DFT results

calcium silver tin sulfide (CaAg₂SnS₄) (No. 121); sX-LDA; calculated band gap: 1.91 eV
beryllium cadmium selenide (Be₂CdSe₃) (No. 43), (0 1 0) surface, 17.4 Å thick film; HSEsol; calculated band gap: 3.25 eV
NbMnFeAl (F-43m), (110) surface, 4.2 Å film; HISS; calculated band gap: 0.00 eV
scandium carbide (Sc₃C) (No. 166), (112̄0) surface, 9.8 Å thick film; r2SCAN+rVV10; calculated band gap: 0.00 eV
AlIn₄P₄Sb (No. 8), (112̄0) surface, 4.2 Å thick film; r2SCAN; calculated band gap: 2.04 eV
CoNi₂Sn₄ intermetallic (No. 12), (1 1 0) surface, 7.6 Å thick film; HSEsol+SOC; calculated band gap: 0.00 eV
CoTeO3 (Pnma), (100) surface, 12.0 Å film; HSE06 (remark: not the ground state); calculated band gap: 3.58 eV
Cu3Au-type Pd₃Pu, (1 1 1) surface, 7.0 Å thick film; PBEsol; calculated band gap: 0.00 eV [lab value: bulk Pd3Pu (AuCu3 type, Pm-3m): band gap = 0 eV (a metal, no gap)]
hafnium iron silicide (Hf₄FeSi) (No. 124), (1 1 0) surface, 9.0 Å thick film; LDA; calculated band gap: 0.00 eV
strontium zinc chloride (SrZnCl₄) (No. 88), (0 0 1) surface, 14.3 Å thick film; HSE06; calculated band gap: 5.90 eV
lithium platinum fluoride (Li₂PtF₆) (No. 136), (1 0 0) surface, 9.3 Å thick film; HSE06; calculated band gap: 1.07 eV
Pd₂AuBi₄ intermetallic (No. 166), (101̄1) surface, 11.8 Å thick film; HSE06; calculated band gap: 0.00 eV
CaPt2AlSi (P4/nmm), (100) surface, 4.1 Å film; PBEsol; calculated band gap: 0.00 eV
Cd₃S₂Te (No. 44); HISS+SOC; calculated band gap: 1.67 eV
strontium gallium oxide (Sr₃Ga₂O₆) (No. 139), (1 0 1) surface, 3.8 Å thick film; r2SCAN; calculated band gap: 2.45 eV
Sn₃GeSSe₇ (No. 8), isolated sheet, 2-layer stack; r2SCAN+D3(BJ); calculated band gap: 0.71 eV